Simulation summary

Hf2CuGe2 (C2/m), (100) surface, 8.9 Å film; HSE (remark: doubtful: it includes the strain energy of another functional's geometry); E_surf 2.0 J m⁻²
CaGa2Sn(100) slab (Pnma), 10.7 Å thick layer; r²SCAN; E_surf 0.7 J m⁻²
AgGaS2(100) slab (Pmn2_1), 3.9 Å thick layer; GGA-PBEsol; E_surf 0.3 J m⁻²
Ba2Sr2P2O(100) slab (I4/mmm), 12.1 Å thick layer; GGA-PBEsol; E_surf 0.8 J m⁻²
Co4NiAl5(110) slab (P4/mmm), 6.0 Å thick layer; SG4 (remark: doubtful: it includes the strain energy of another functional's geometry); E_surf 2.4 J m⁻²
AgCu5Zn4 (P4/mmm), (110) surface, 4.2 Å film; HSE (remark: doubtful: it includes the strain energy of another functional's geometry); E_surf 1.1 J m⁻²
Ti4AgZn(110) slab (P4/mmm), 6.2 Å thick layer; HSE (remark: doubtful: it includes the strain energy of another functional's geometry); E_surf 2.2 J m⁻²
Cr4Ga(101) slab (I4/m), 7.9 Å thick layer; GGA-PBEsol; E_surf 3.1 J m⁻²
Ba2SrTaO6 (C2/m), (010) surface, 6.0 Å film; HSE (remark: doubtful: it includes the strain energy of another functional's geometry); E_surf 0.8 J m⁻²
PbSnSTe (P21/m), (010) surface, 4.3 Å film; PET-MAD-S 1.6 (machine-learned potential); E_surf 0.2 J m⁻²
CuSe2(10-10) slab (P6_3/mmc), 9.8 Å thick layer; DFT-LDA (remark: doubtful: it includes the strain energy of another functional's geometry); E_surf 0.4 J m⁻²
Ca2NiCu (R3m), (11-20) surface, 6.1 Å film; r²SCAN; E_surf 0.9 J m⁻²